PET-OMAD-S (machine-learned potential) predicts that sphalerite (zinc sulfide) (uniaxial [111] strain of -2.4%) has a strain-induced change in total energy of 4.068 meV per atom and a σ_uniaxial (tensile > 0) of -2.816 GPa.
PET-OMAD-S (machine-learned potential) gives VCoSi (F-43m) an isotropic shear modulus μ (Hill approximation) of 102.3 GPa, an E_VRH of 261.4 GPa, a stiffness matrix element C11 of 330.1 GPa, a stiffness matrix element C12 of 128.5 GPa, a stiffness matrix element C44 of 103.4 GPa and a polycrystalline Poisson's ratio ν (Hill average) of 0.277.